DFT results

C on Si's site with added H near the interface of nitrided SiO2 on 4H-SiC(11-20) (0.9 Å into the 4H-SiC from interface 1) was studied in TASK (remark: one site in one model; shallow levels aren't counted; the passivant doesn't stay bonded at the defect), where its stable charge with the Fermi level at the VBM of 4H-SiC equals 1 e and its stable charge with the Fermi level at the CBM of 4H-SiC equals -1 e.
an O vacancy with added F near the Al₂O₃/4H-SiC(0001) interface (0.8 Å into the amorphous Al2O3 from interface 1, the Si face, (0001), of 4H-SiC against Al2O3) was studied in HISS (remark: one site in one model; shallow levels aren't counted; includes a wider rearrangement of the stack), where its stable charge with the Fermi level at the VBM of 4H-SiC equals 1 e and its stable charge with the Fermi level at the CBM of 4H-SiC equals -1 e.